Calculated properties

At the transition-state theory on optB88-vdW//r2SCAN+rVV10 level, the reaction [C5H7O2]* + Zr(NMe2)4 → NMe2* + [C5H7O2]Zr(NMe2)3* (Zr(NMe2)4 = tetrakis(dimethylamido)zirconium) at a full inhibitor layer of acetylacetone (enol) (bound by Hacac → C5H7O2* + ½ H2; 2.7 per nm²) on bare (110) face of tungsten (at a gas pressure of 10 Pa, in a 1.48 nm² simulation cell) (remark: not checked against measurements; a higher saddle may lie on the way; with estimated vibrations) shows a base-10 logarithm of the unimolecular rate constant from the adsorbed state in s⁻¹ at 250 °C of -19.5. At the transition-state theory on ωB97M-V//r2SCAN+rVV10 level, the reaction Ru(tmm)(CO)3 → Ru(tmm)(CO)2* + CO (Ru(tmm)(CO)3 = tricarbonyl(trimethylenemethane)ruthenium) at a full inhibitor layer of pivalic acid (bound by tBuCOOH + OH* → C5H9O2* + H2O; 2.8 per nm²) on a-SiO2 slab with 4.1 surface OH per nm² (at a gas pressure of 10 Pa, in a 1.45 nm² simulation cell) (remark: not checked against measurements; one patch of a glass that a learned potential made; the slab has a lower form; with estimated vibrations) shows a base-10 logarithm of the unimolecular rate constant from the adsorbed state in s⁻¹ at 250 °C of -9.7. At the transition-state theory on ωB97M-V//r2SCAN+rVV10 level, the reaction Mo(CO)5* + H2 → Mo(CO)4(H2)* + CO on hydroxylated monoclinic ZrO2(-111), with 4.5 bridging OH per nm², carrying the product of Mo(CO)6 → Mo(CO)5* + CO (at a gas pressure of 10 Pa, in a 1.33 nm² simulation cell) (remark: not checked against measurements; the ligand could probably leave far faster unaided) shows a base-10 logarithm of the unimolecular rate constant from the adsorbed state in s⁻¹ at 250 °C of 4.2. According to transition-state theory on ωB97M-V//r2SCAN+rVV10, the reaction [C2H2N3]* + Ru(EtCp)2 → EtCp* + [C2H2N3]Ru(EtCp) (Ru(EtCp)2 = bis(ethylcyclopentadienyl)ruthenium) at a full inhibitor layer of 1,2,4-triazole (bound by triazole + NH2* → C2H2N3* + NH3; 3.4 per nm²) on amorphous Si3N4 with surface densities of 4.3 NH2 and 4.3 NH per nm² (at a gas pressure of 10 Pa, in a 1.16 nm² simulation cell) (remark: not checked against measurements; from a constrained structure, not a true saddle; its edge-sharing tetrahedra may be unusually reactive; one patch of a glass that a learned potential made; the slab has a lower form; with estimated vibrations) has a base-10 logarithm of the unimolecular rate constant from the adsorbed state in s⁻¹ at 250 °C of -36.3. At the transition-state theory on HSE06-D3(BJ)//r2SCAN+rVV10 level, the reaction Hf(NEtMe)4 → HfC12H32N4(H)* (in which the surface's O-H bond parts, with what it took from the surface in brackets; Hf(NEtMe)4 = tetrakis(ethylmethylamido)hafnium) at a full inhibitor layer of butylphosphonic acid (bound by BuPO3H2 + OH* → PC4H10O3* + H2O; 3.3 per nm²) on a-HfO2 slab with 6.7 surface OH per nm² (at a gas pressure of 10 Pa, in a 1.19 nm² simulation cell) (remark: not checked against measurements; an unconfirmed saddle; one patch of a glass that a learned potential made; with estimated vibrations) shows a base-10 logarithm of the unimolecular rate constant from the adsorbed state in s⁻¹ at 250 °C of -7.2. According to transition-state theory on optB88-vdW//r2SCAN+rVV10, the reaction MoO2Cl2 → MoOCl2* + O* on Ru(0001) with a (2×2) overlayer of 0.25 ML O in hcp hollow sites (at a gas pressure of 10 Pa, in a 1.01 nm² simulation cell) (remark: r2SCAN+rVV10 missed its lab check on sticking probabilities; a higher saddle may lie on the way; with estimated vibrations) has a base-10 logarithm of the unimolecular rate constant from the adsorbed state in s⁻¹ at 250 °C of 6.9. At the transition-state theory on ωB97M-V//r2SCAN+rVV10 level, the reaction HfCp(NMe2)3 → Hf(C5H5)(NMe2)2* + NMe2* (HfCp(NMe2)3 = (cyclopentadienyl)tris(dimethylamido)hafnium) on amorphous Ta2O5 with 4.7 OH per nm² (1.27 nm² cell, gas at 10 Pa) (remark: r2SCAN+rVV10 missed its lab check on sticking probabilities; one patch of a glass that a learned potential made; the slab has a lower form; with estimated vibrations) shows a base-10 logarithm of the unimolecular rate constant from the adsorbed state in s⁻¹ at 250 °C of 9.1. At the transition-state theory on rev-vdW-DF2//r2SCAN+rVV10 level, the reaction O-H* + MoCp2H2 → O-MoH2(C5H5)* + CpH (MoCp2H2 = bis(cyclopentadienyl)dihydridomolybdenum) at a full inhibitor layer of acetic acid (bound by AcOH + OH* → C2H3O2* + H2O; 5.4 per nm²) on a-Al2O3 slab with 7.2 surface OH per nm² (at a gas pressure of 10 Pa, in a 1.11 nm² simulation cell) (remark: not checked against measurements; one patch of a glass that a learned potential made; the reference layer relaxed to a lower form; the slab has a lower form; with estimated vibrations) shows a base-10 logarithm of the unimolecular rate constant from the adsorbed state in s⁻¹ at 250 °C of -27.1. At the transition-state theory on rev-vdW-DF2//r2SCAN+rVV10 level, the reaction imidazole → N2C3H3* + H* (by N-H scission) on bare (110) face of molybdenum (at a gas pressure of 10 Pa, in a 1.12 nm² simulation cell) (remark: this method missed its lab check on sticking probabilities; with estimated vibrations) shows a base-10 logarithm of the unimolecular rate constant from the adsorbed state in s⁻¹ at 250 °C of 5.9. According to transition-state theory on rev-vdW-DF2//r2SCAN+rVV10, the reaction Ru(EtCp)2 → Ru(EtCp)* + EtCp* (Ru(EtCp)2 = bis(ethylcyclopentadienyl)ruthenium) on Cu2O(100) with 5.6×10¹⁴ cm⁻² bridging OH (copper native oxide model) (at a gas pressure of 10 Pa, in a 1.43 nm² simulation cell) (remark: this method missed its lab check on sticking probabilities; the saddle may be that of another motion; with estimated vibrations) has a base-10 logarithm of the unimolecular rate constant from the adsorbed state in s⁻¹ at 250 °C of -18.5. At the transition-state theory on optB88-vdW//r2SCAN+rVV10 level, the reaction Hf(NMe2)4 → C8H23HfN4* + H* (by C-H scission; Hf(NMe2)4 = tetrakis(dimethylamido)hafnium) at a full inhibitor layer of hexanethiol (bound by HexSH → C6H13S* + ½ H2; 6.1 per nm²) on bare (111) face of copper (at a gas pressure of 10 Pa, in a 1.48 nm² simulation cell) (remark: not checked against measurements; a surface atom is drawn up, over an unknown barrier; an inhibitor lifts off the surface, over an unknown barrier; from a constrained structure, not a true saddle; includes a rearrangement of the surface; with estimated vibrations) shows a base-10 logarithm of the unimolecular rate constant from the adsorbed state in s⁻¹ at 250 °C of -25.2. At the transition-state theory on rev-vdW-DF2//r2SCAN+rVV10 level, the reaction Ru(tmm)(CO)3 → Ru(CO)3* + tmm* (Ru(tmm)(CO)3 = tricarbonyl(trimethylenemethane)ruthenium) on disordered RuO2 layer on Ru(0001), with 3.8 OH per nm² (a model of ruthenium's native oxide) (at a gas pressure of 10 Pa, in a 1.57 nm² simulation cell) (remark: this method missed its lab check on sticking probabilities; includes a change of the surface's moments; its electronic state is in doubt; one patch of a glass that a learned potential made; the adsorbed molecule has a nearly broken bond; with estimated vibrations) shows a base-10 logarithm of the unimolecular rate constant from the adsorbed state in s⁻¹ at 250 °C of -2.1. According to transition-state theory on optB88-vdW//r2SCAN+rVV10, the reaction Ru(EtCp)2 → C14H17Ru* + H* (by C-H scission, with the H going to the surface's N; Ru(EtCp)2 = bis(ethylcyclopentadienyl)ruthenium) on bare TiN(100) (1.16 nm² cell, gas at 10 Pa) (remark: r2SCAN+rVV10 missed its lab check on sticking probabilities; crowded by its periodic images; its electronic state is in doubt; with estimated vibrations) has a base-10 logarithm of the unimolecular rate constant from the adsorbed state in s⁻¹ at 250 °C of 4.6.